At the a hydrogen-like model (on r²SCAN's band mass) level, interstitial Li in MgAl2GeN4 [I-42m] (remark: a hydrogen-like estimate) shows a donor ionization energy of 0.07 eV and an energy separation between the deepest defect level and the nearest band edge of 0.07 eV.
At the the study of doping limits (r²SCAN+rVV10, against HSE06's band edges) level, GaAsSe3 [Cmc2_1, #36] shows an n-type Fermi-level pinning position below the conduction band edge of 0.41 eV.
According to r2SCAN meta-GGA, V5Ru6Ge [P2/m, #10] has a bulk modulus of 259 GPa.
According to r2SCAN meta-GGA, the (0001) surface of CoSn [P6/mmm] has an E_surf of 1.05 J/m2.
At the r2SCAN meta-GGA level, YbCl2 [Pbca, #61] shows a ΔE_f of -2.62 eV per atom. When it is measured, the formation enthalpy is -191.1 kcal/mol (298 K).
At the the study of a defect (r²SCAN, against HSE06's band edges) level, interstitial Cl in bixbyite In2O3 [Ia-3] shows a defect formation energy E_f (E_F at midgap, most favorable chemical potentials) of 4.62 eV and an interstitial formation energy at mid-gap (elemental reference) of 3.42 eV.
At the r²SCAN+D4 level, YSb24As7S48 [Cm, #8] shows a mass per unit volume of 4.35 g/cm³ and an E_compound − E_competing phases of 18 meV atom⁻¹.
According to a hydrogen-like model (on r²SCAN's band mass), an interstitial Ag atom in wurtzite-stannite Cu2HgGeS4 (remark: a hydrogen-like estimate) has a donor ionization energy of 0.01 eV and an energy separation between the deepest defect level and the nearest band edge of 0.01 eV.
At the r²SCAN+U level, SnVO4 [I4_1md, #109] shows a volume of 11.0 Å3/atom.
At the the study of a defect (r²SCAN, against HSE06's band edges) level, a substitutional Nb impurity at the Ge site in stannite-type Cu2ZnGeS4 shows a defect formation energy E_f (E_F at midgap, most favorable chemical potentials) of 1.45 eV.
At the r2SCAN meta-GGA level, Sc2NiAg [P4/mmm, #123] shows a mean energy for a set of vacant lattice sites of 1.04 eV.
At the r²SCAN+U ΔSCF, scaled to measurement level, calcite CaCO3 [R-3c] shows an est. first 4f-to-5d transition energy of Ce(III) in absorption of 3.86 eV.
At the r2SCAN meta-GGA level, Fe8Ga [I4/mmm, #139] shows a maximum local magnetic moment of 2.78 Bohr magnetons, a saturation magnetisation μ_0M_s of 2.26 T, an unsigned degree of spin polarisation at E_F of 41 % and a FM stabilisation energy against the most favourable competing order of 219 meV per magnetic atom.
At the r²SCAN+rVV10 level, AuPO4 [C2/c, #15] shows a bulk modulus of 38 GPa.
At the r²SCAN+rVV10 level, K2(NO2)(NO3) [P1, #1] shows a magnetic moment per atom of 0.00 μB per atom.
At the r2SCAN meta-GGA level, BaCa2Au4 [P-1, #2] shows a mass per unit volume of 9.20 g/cm³, an E_compound − E_competing phases of 59 meV atom⁻¹, a cohesive energy per atom of 3.61 eV per atom and a density of states at the Fermi level of 0.39 per eV per atom.
At the the RPA on parting layers (on PBEsol's orbitals, with r²SCAN+rVV10's spacing and relaxation) level, MoSeS [P-3m1, #164] shows an exfoliation energy in the random phase approximation of 21.3 meV Å⁻².
At the HSE06 with spin-orbit coupling where it matters, at 300 K level, PbZrO3 [Amm2, #38] shows an electron density-of-states effective mass (HSE06) of 0.67 mₑ.
According to r2SCAN meta-GGA, the Nb5S4 (110) surface [I4/m, #87] (slab: large) has a r²SCAN adsorption energy of H of -0.14 eV.
According to HSE06 hybrid DFT, ordered Sr0.125Ca0.875CeReH6 [F-43m, #216] has a calculated band gap of 2.52 eV.
According to HSE06 hybrid DFT, Cu2HgSnTe4 [I-4, #82] has a calculated lowest direct bandgap of 0.35 eV and a calculated band gap with SOC of 0.10 eV.
At the r²SCAN+rVV10 level, Bi3InTe6 [R3m] shows a volume of 35.9 Å3/atom.
At the r2SCAN meta-GGA level, KBaAsO4 [Pnma, #62] shows a volume of 16.9 Å3/atom.
According to r2SCAN meta-GGA, the Mg5Pd2 (0001) surface [P6_3/mmc, #194] has an E_surf of 0.88 J/m2.